Experiment gives NbC (Fm-3m) a zone-centre TO phonon of 567 cm⁻¹ (zone-centre optical mode, TO and LO not distinguished). With DFT-LDA, we obtain for B1 NbC (remark: without LO-TO splitting) a highest zone-center phonon of 548 cm-1.

With DFT (PBE), we obtain for cubic ZrCu₂Al intermetallic (Fm3̄m) (in the ZrCu₂Cd lattice) a density of states within about 0.2 eV of the Fermi level of 0.346 states/eV per atom, a mean Fermi velocity of 6.700 10⁵ m/s, a shear modulus (Hill average) of 35.83 GPa, a Young's modulus (Hill average) of 95.14 GPa, an elastic constant C11 of 123.6 GPa and an elastic constant C12 of 76.36 GPa.

With DFT-LDA, we obtain for cubic NiSc intermetallic (Pm3̄m) (biaxially strained by +3% in the (001) plane) a mean Fermi velocity of 5.857 10⁵ m/s, an energy relative to the unstrained cell of 13.97 meV/atom and a mean in-plane stress, positive in tension of 5.258 GPa.

Calculations on cubic Mo₃Ni intermetallic (Pm3̄m) with SCAN yield a volume of 14.2 Å³/atom.

With DFT (PBE), we obtain for monoclinic InGa₅P₆ (indium gallium phosphide) (Cm) (biaxially strained by +3% in the (001) plane) a lattice constant a of 21.13 Å, a lattice constant b of 4.064 Å, a lattice constant c of 6.747 Å, a density of 3.989 g/cm³, a mean distance to the nearest neighbour of 2.420 Å and a shortest distance from P to its first shell of neighbours of 2.376 Å.

With DFT (PBE), we obtain for rhombohedral FeAu₄ intermetallic (R3̄m) a volume of 17.0 Å³/atom.

Calculations on monoclinic Sc₃GaAl₂N₆ (scandium gallium aluminum nitride) (Cm) with DFT (PBEsol) yield a shortest distance from Sc to its first shell of neighbours of 2.028 Å and a longest distance from Sc to its first shell of neighbours of 2.162 Å.

Calculations on tetragonal ordered CdS₀.₅Se₀.₅ (P4̄m2) (biaxially strained by -2.4% in the (001) plane) with PBE+rVV10L yield a hole mass (harmonic mean over directions) of 0.187 m_e.

With TASK, we obtain for scheelite WCaO₄ (biaxially strained by -1% in the (001) plane) a theoretical band gap of 4.94 eV.

As measured, CuAl2 (I4/mcm) has a formation enthalpy of -9.75 kcal/mol (298 K). Calculations on θ-CuAl₂ with PET-MAD-S 1.6 (machine-learned potential) yield a formation energy of -0.16 eV/atom.

Calculations on SiSn (P63mc) (-1% uniaxial strain along [1-100]) with DFT (PBEsol) yield a lattice constant a of 4.197 Å, a lattice constant c of 6.972 Å, a density of 4.555 g/cm³, a mean distance to the nearest neighbour of 2.581 Å, a shortest distance from Sn to its first shell of neighbours of 2.581 Å and a longest distance from Sn to its first shell of neighbours of 2.604 Å.

Calculations on orthorhombic AlGaPN (Pmm2) with DFT (PBEsol) yield an elastic Debye temperature of 544.6 K.

When TlSe (I4/mcm) is measured, the formation enthalpy is -14.65 kcal/mol (298 K). Calculations on TlSe (Pm-3m) with PET-OMat-S (machine-learned potential) yield a formation energy of -0.08 eV/atom.

With PET-OMat-S (machine-learned potential), we obtain for trigonal ordered AlAs₀.₅Sb₀.₅ (P3m1) (remark: without LO-TO splitting) a highest zone-center phonon of 344 cm-1.

In experiments on unstrained NiO (rocksalt, Fm-3m), the hole mass is 6 m_e. With DFT (PBEsol), we obtain for NiO (R-3m) (+2% uniaxial strain along [11-20]) (remark: doubtful) a hole mass (harmonic mean over directions) of 0.860 m_e.

Calculations on cubic ordered Ge₀.₅Si₀.₅O₂ (F4̄3m) with r2SCAN meta-GGA (remark: doubtful: it includes the strain energy of another functional's geometry) yield a formation energy of -2.30 eV/atom.

With DFT-LDA, we obtain for orthorhombic ordered AuCl₀.₅I₀.₅ (Amm2) a formation energy of -0.16 eV/atom.

With DFT (PBEsol), we obtain for orthorhombic Cu₄PdNiSn₂ intermetallic (Pmm2) (biaxially strained by -1% in the (001) plane) a lattice constant a of 4.271 Å, a lattice constant b of 5.341 Å, a lattice constant c of 4.836 Å, a density of 9.885 g/cm³, a mean distance to the nearest neighbour of 2.596 Å and a shortest distance from Pd to its first shell of neighbours of 2.675 Å.

With PBE+D3(BJ), we obtain for W3MoSe8 (Pmm2) (+1.5% biaxial strain in the (010) plane) a longest distance from Mo to its first shell of neighbours of 2.544 Å and a strain normal to the (010) plane of -0.567 %.

With PET-MAD-S 1.6 (machine-learned potential), we obtain for rhombohedral Pb₂SnHfO₆ (lead tin hafnium oxide) (R3m) (-4.5% uniaxial deformation along [112̄0], cell otherwise fixed) an energy relative to the unstrained cell of 24.94 meV/atom and a uniaxial stress, positive in tension of -13.19 GPa.

With SevenNet-l3i5 (machine-learned potential), we obtain for hexagonal HfW₂MoN₄ (hafnium tungsten molybdenum nitride) (P6̄m2) (under uniaxial strain of +1% in the [0001] direction) an energy relative to the unstrained cell of 1.816 meV/atom and a uniaxial stress, positive in tension of 5.479 GPa.

Calculations on monoclinic Li₇TaAs₄ (lithium tantalum arsenide) (C2/c) with PET-OMat-S+D3(BJ) (machine-learned potential) yield a bulk modulus of 44 GPa.

With DFT-LDA, we obtain for Pt4Au3Ag2Sn3 (P-3m1) (remark: doubtful: it includes the strain energy of another functional's geometry) a formation energy of -0.15 eV/atom.

Calculations on monoclinic ordered ZnIn₀.₅Al₁.₅O₄ (Cm) (biaxially strained by -4.5% in the (010) plane) with PBE0+D3(BJ) yield a theoretical band gap of 4.85 eV.